{"compound": "antifluorite potassium sulfide (110) on top of cubic ScNiBi(110)", "method": "r2SCAN+rVV10 with HSE06 band edges", "valence band offset (K2S relative to ScNiBi) [eV]": -3.39, "conduction band offset (K2S relative to ScNiBi) [eV]": -0.240}
{"compound": "In0.625Al0.375As0.9375Sb0.0625/Al0.6875Ga0.3125As0.5625Sb0.4375 interface, strained to InP (001)", "method": "HSE06+SOC", "conduction band offset (Al0.6875Ga0.3125As0.5625Sb0.4375 relative to In0.625Al0.375As0.9375Sb0.0625) [eV]": 0.663, "valence band offset (In0.625Al0.375As0.9375Sb0.0625 relative to Al0.6875Ga0.3125As0.5625Sb0.4375) [eV]": -0.160, "computed bandgap of In0.625Al0.375As0.9375Sb0.0625 [eV]": 1.02, "computed bandgap of Al0.6875Ga0.3125As0.5625Sb0.4375 [eV]": 1.53}
{"compound": "ferroelectric orthorhombic hafnium oxide (100) grown on tetragonal AgYTe2(001)", "method": "r2SCAN+rVV10", "W_sep [J/m^2]": 0.750, "shortest nearest-neighbor distance across the interface [Å]": 2.31, "interface dipole (ID) [eV]": -0.276}
{"compound": "R-3c AlF3(01-12) on Pnma TcP3(100)", "method": "r2SCAN+rVV10 with HSE06 band edges", "valence band offset (AlF3 relative to TcP3) [eV]": -6.33, "conduction band offset (AlF3 relative to TcP3) [eV]": 3.46}
{"compound": "pyrochlore lanthanum zirconate (110) on top of cubic germanium(110)", "method": "r2SCAN+rVV10 with HSE06 band edges", "valence band offset (La2Zr2O7 relative to Ge) [eV]": -3.83, "conduction band offset (La2Zr2O7 relative to Ge) [eV]": 1.05}
{"compound": "tetragonal BaZrN2(001) on top of orthorhombic calcium chloride (010)", "method": "r2SCAN+rVV10 with HSE06 band edges", "valence band offset (BaZrN2 relative to CaCl2) [eV]": 5.49, "conduction band offset (BaZrN2 relative to CaCl2) [eV]": 0.426}
{"compound": "bismuth(0001) bonded to magnesium oxide (001)", "method": "r2SCAN+rVV10", "interface spacing [Å]": 3.31}
{"compound": "PbSn0.5Ti0.5O3/KNbO3 on PbSn0.5Ti0.5O3(001)", "method": "a dielectric-dependent hybrid+SOC", "remark": "this method failed a lab check: barrier for electrons", "conduction band offset (KNbO3 relative to PbSn0.5Ti0.5O3) [eV]": -1.06}